Simulation summary

Within r2SCAN, the tetragonal La₂Pd₅Ge₂(102) surface [P4/mmm, tetragonal] is found to have a surface energy σ of 1.16 J m⁻².
the tetragonal ordered Ta₀.₅Nb₀.₅O₂(310) surface [I4₁, tetragonal] was studied in r2SCAN, where its surface energy σ equals 1.37 J m⁻².